compound & space group & theory & remark & result \\
\hline
CoGa$_{7}$Si$_{8}$O$_{28}$ & P1 & r²SCAN & - & largest atomic moment 2.84 μB; magnetisation 0.00 T; lead of parallel spins over the best other order -2 meV per magnetic atom \\
CrMnPt$_{6}$ & P4/mmm & r²SCAN & the magnetic order is undecided & largest atomic moment 4.11 μB; magnetisation 0.00 T; size of the spin polarisation at Fermi level 0.00 %; lead of parallel spins over the best other order -1 meV per magnetic atom \\
CaCoOTe & P6$_{3}$mc & r²SCAN+U & - & largest atomic moment 2.24 μB; magnetisation 0.00 T; lead of parallel spins over the best other order -52 meV per magnetic atom \\
Y2CoC & Cmcm & r²SCAN & the magnetic order is undecided & largest atomic moment 1.59 μB; magnetisation 0.00 T; size of the spin polarisation at Fermi level 0.00 %; lead of parallel spins over the best other order -3 meV per magnetic atom \\
Rb24Pb7GeF48 & P1 & r²SCAN & - & largest atomic moment 0.17 μB; magnetisation 0.00 T \\
Nd2Mn3CuGe4 & P-4m2 & r²SCAN & 4f moments left out & largest atomic moment 3.68 μB; magnetisation 0.00 T; size of the spin polarisation at Fermi level 0.00 %; lead of parallel spins over the best other order -16 meV per magnetic atom \\
AlCr$_{4}$Te$_{8}$ & F-43m & r²SCAN & - & largest atomic moment 3.13 μB; magnetisation 0.36 T; size of the spin polarisation at Fermi level 60 %; lead of parallel spins over the best other order 8 meV per magnetic atom \\
La$_{16}$ReO$_{16}$Se$_{3}$S$_{8}$ & Cm & r²SCAN & - & largest atomic moment 1.52 μB; magnetisation 0.00 T; lead of parallel spins over the best other order -3 meV per magnetic atom \\
CaNiIr & Imma & r²SCAN & - & largest atomic moment 0.16 μB; magnetisation 0.05 T; size of the spin polarisation at Fermi level 7 % \\
Mn$_{4}$FeGa & Cm & r²SCAN & - & largest atomic moment 3.57 μB; magnetisation 0.00 T; size of the spin polarisation at Fermi level 0.00 %; lead of parallel spins over the best other order -124 meV per magnetic atom \\
AuBe$_7$Cd$_{32}$Te$_{40}$ & I-4 & r²SCAN+rVV10 & the magnetic order is undecided & largest atomic moment 0.11 μB; magnetisation 0.00 T; size of the spin polarisation at Fermi level 18 % \\
pyrochlore Y$_{2}$V$_{2}$O$_{7}$ & - & r²SCAN & - & largest atomic moment 0.84 μB; magnetisation 0.19 T; size of the spin polarisation at Fermi level 100 %; lead of parallel spins over the best other order 9 meV per magnetic atom \\
Mn$_{3}$FeGe$_{2}$ & Amm2 & r²SCAN+rVV10 & - & largest atomic moment 3.57 μB; magnetisation 0.00 T; size of the spin polarisation at Fermi level 0.00 %; lead of parallel spins over the best other order -27 meV per magnetic atom \\
La$_{7}$Ge$_{3}$ & P6$_{3}$mc & r²SCAN & - & largest atomic moment 0.30 μB; magnetisation 0.00 T; size of the spin polarisation at Fermi level 0.00 %; lead of parallel spins over the best other order -169 meV per magnetic atom \\
Sc$_{5}$In & Cmmm & r²SCAN & - & largest atomic moment 0.45 μB; magnetisation 0.00 T; size of the spin polarisation at Fermi level 0.00 %; lead of parallel spins over the best other order -9 meV per magnetic atom \\
Ti$_{2}$TaSn & Fm-3m & r²SCAN & - & largest atomic moment 0.65 μB; magnetisation 0.00 T; size of the spin polarisation at Fermi level 0.00 %; lead of parallel spins over the best other order -8 meV per magnetic atom \\